HSE06 gives the magnesium gallium hydride MgGaH5 [#62] a theoretical energy gap of 4.85 eV.

HSE06 gives the potassium strontium iodide K4SrI6 [#167] a theoretical energy gap of 4.74 eV.

HSE06 gives the magnesium zinc nitride Mg5ZnN4 [#59] a theoretical energy gap of 2.05 eV.

G0W0 with spin-orbit coupling gives monoclinic Ga2Se3 a theoretical energy gap of 2.44 eV. In experiments on Ga2Se3 (Cc), the band gap is 1.98 eV (β, 300 K, indirect, optical absorption).

r2SCAN predicts that CuGaTeS [#24] has a theoretical energy gap of 0.68 eV.

HSE06 gives Al11O15N [#1] a theoretical energy gap of 6.00 eV.

GW (G₀W₀@r2SCAN) gives BeCdSi2P4 [#82] (start: r²SCAN) a theoretical energy gap of 2.25 eV.

HSE06 gives Zn2SiSe4 [#82] a theoretical energy gap of 2.82 eV.

HSE06 gives the strontium scandium ruthenium oxide Sr2ScRuO6 [#12] a theoretical energy gap of 2.04 eV.

HSE06 predicts that sodalite-type Sr4Al6O12S has a theoretical energy gap of 4.46 eV.

r2SCAN gives the gadolinium telluride Gd2Te5 [#63] a theoretical energy gap of 0.00 eV.

PBEsol predicts that the titanium telluride Ti7Te [#225] has a theoretical energy gap of 0.00 eV.

HSE06 gives PtGa3(NO2)4(NO3)16 [#5] a theoretical energy gap of 2.72 eV.

HSE06 gives the titanium tantalum nitride TiTaN [#156] a theoretical energy gap of 0.00 eV.

HSE06 gives the gadolinium scandium vanadium oxide Gd7Sc8VO16 [#166] a theoretical energy gap of 0.00 eV.

HSEsol gives Sr2F5 [C2/m] a theoretical energy gap of 5.60 eV.

HSE06 predicts that BaGaF5 [P212121] has a theoretical energy gap of 8.49 eV.

QSGW predicts that the rubidium copper tantalum sulfide Rb2CuTaS4 [#70] has a theoretical energy gap of 4.49 eV.

HSE06+D3 gives PbPd8O2(Se2O5)7(SeO3) [#1] a theoretical energy gap of 1.82 eV.

r2SCAN+rVV10 predicts that wurtz-stannite Li2CdSnS4 has a theoretical energy gap of 2.46 eV. Measurements on it find a band gap of 3.26 eV (orthorhombic).

HSE06 gives K2MgWO2(AsO4)2 [P1] a theoretical energy gap of 4.79 eV.

DD-RSH-CAM with spin-orbit coupling predicts that the scandium selenide Sc2Se3 [#70] has a theoretical energy gap of 1.57 eV. In experiments on it, the band gap is 2.13 eV.

r2SCAN+rVV10 predicts that YSb3Se6 [#11] has a theoretical energy gap of 0.69 eV.

HSE06 gives scheelite-type ZrSiO4 a theoretical energy gap of 5.98 eV. Experiment gives ZrSiO4 (phase not stated) a band gap of 6.5 eV (approximate).

HSE06 gives the sodium indium telluride NaInTe2 [#122] a theoretical energy gap of 2.11 eV.

HSE06 gives Bi4Te5S [R-3m] a theoretical energy gap of 0.60 eV.

r2SCAN+rVV10 gives the lanthanum nickel iodide La2Ni2I [#194] a theoretical energy gap of 0.00 eV.

GW (G₀W₀@r2SCAN) gives the lithium scandium telluride LiScTe2 [#164] (start: r²SCAN) a theoretical energy gap of 1.64 eV.

r2SCAN gives In2SeS2 [#141] a theoretical energy gap of 0.90 eV.

G0W0 with spin-orbit coupling predicts that the yttrium indium nitride YIn7N8 [#8] has a theoretical energy gap of 0.91 eV.

HSE06 predicts that beta-K2SO4-type K2SeO4 has a theoretical energy gap of 6.07 eV.

GW (G₀W₀@r2SCAN) gives Ca5Si2N6 [#12] a theoretical energy gap of 4.27 eV.